First-principles data

Calculations on the model's 48 O atoms bonded to four Hf in the monoclinic HfO2(010) in a stack of monoclinic HfO2(010) between Mo(110) electrodes with PBEsol on r2SCAN geometries (remark: atoms' shifts narrowly missed their lab check; one small model of the interface; the shift's zero is unsure by a few tenths of an eV) yield a mean initial-state O 1s binding-energy shift (relative to the mean line 3 to 5.5 Å from the metal in the monoclinic HfO2(010)) of 0.21 eV, a lowest initial-state O 1s binding-energy shift (relative to the mean line 3 to 5.5 Å from the metal in the monoclinic HfO2(010)) of -0.15 eV and a highest initial-state O 1s binding-energy shift (relative to the mean line 3 to 5.5 Å from the metal in the monoclinic HfO2(010)) of 0.61 eV. Calculations on the 9 O atoms (those within 4 Å of the defect) at interstitial H (charge -1; as H on metal; nearest metals Zn at 1.6 Å, In at 2.0 Å, Ga at 2.9 Å, Ga at 3.1 Å and In at 3.3 Å) in reduced-density amorphous InGaZnO$_{4}$ (ρ = 5.24 g cm⁻³) with r²SCAN (remark: not checked against measurements; a learned potential made the glass; usually not the lowest form at this charge; without the cell's charged background, about 0.2 eV higher per unit of positive charge) yield a mean initial-state O 1s binding-energy shift (relative to the same atoms without the defect) of -0.27 eV. With r²SCAN, we obtain for the 12 O atoms (those within 4 Å of the defect) at an O vacancy (charge 0; the missing O was bonded to 2 Ga and 1 Zn; nearest metals Ga at 1.5 Å, Ga at 1.6 Å, Zn at 2.1 Å, Zn at 3.4 Å and Ga at 3.5 Å) in amorphous 1:2:1 indium-gallium-zinc oxide (remark: not checked against measurements; a learned potential made the glass) a mean initial-state O 1s binding-energy shift (relative to the same atoms without the defect) of 0.02 eV. With r²SCAN, we obtain for the 9 O atoms (those within 4 Å of the defect) at an O vacancy holding one H (charge +1; as H on metal; the missing O was bonded to 1 In, 1 Ga and 1 Zn; nearest metals Zn at 1.8 Å, Ga at 2.0 Å, In at 2.7 Å, Zn at 3.3 Å and Zn at 3.4 Å) in amorphous 5:1:6 indium-gallium-zinc oxide (remark: not checked against measurements; a learned potential made the glass; without the cell's charged background, about 0.2 eV higher per unit of positive charge) a mean initial-state O 1s binding-energy shift (relative to the same atoms without the defect) of 0.00 eV. With r²SCAN, we obtain for the 11 O atoms (those within 4 Å of the defect) at an O vacancy (charge 0; the missing O was bonded to 1 Ga and 2 Zn; nearest metals Ga at 1.5 Å, Zn at 1.6 Å, Zn at 1.7 Å, Zn at 3.2 Å and Ga at 3.3 Å) in amorphous 1:1:2 indium-gallium-zinc oxide (remark: not checked against measurements; a learned potential made the glass) a mean initial-state O 1s binding-energy shift (relative to the same atoms without the defect) of 0.01 eV. With r²SCAN, we obtain for the 13 non-hydroxyl O atoms (those within 4 Å of the defect) at interstitial H (charge -1; as a hydroxyl; nearest metals Ga at 2.4 Å, Ga at 2.4 Å, Ga at 2.8 Å, Ga at 3.0 Å and Ga at 3.3 Å) in amorphous Ga$_{2}$O$_{3}$ (remark: not checked against measurements; a learned potential made the glass; metals trap two of the electrons, and in HSE06 such forms are almost never as stable as charge +1; includes a lasting rearrangement of the glass; without the cell's charged background, about 0.2 eV higher per unit of positive charge) a mean initial-state O 1s binding-energy shift (relative to the same atoms without the defect) of -0.10 eV. Calculations on the 13 non-hydroxyl O atoms (those within 4 Å of the defect) at interstitial H (charge +1; as a hydroxyl; nearest metals Ga at 2.4 Å, Zn at 2.6 Å, In at 2.7 Å, Ga at 2.8 Å and In at 2.9 Å) in amorphous 2:2:1 indium-gallium-zinc oxide with r²SCAN (remark: not checked against measurements; a learned potential made the glass; without the cell's charged background, about 0.2 eV higher per unit of positive charge) yield a mean initial-state O 1s binding-energy shift (relative to the same atoms without the defect) of 0.06 eV. Calculations on the 13 O atoms (those within 4 Å of the defect) at an O vacancy (charge 0; the missing O was bonded to 1 In and 3 Zn; nearest metals Zn at 1.4 Å, Zn at 1.8 Å, Zn at 1.9 Å, In at 2.3 Å and Zn at 3.0 Å) in non-crystalline In-Zn oxide of metal composition In:Zn = 1:1 with r²SCAN (remark: not checked against measurements; a learned potential made the glass) yield a mean initial-state O 1s binding-energy shift (relative to the same atoms without the defect) of 0.07 eV.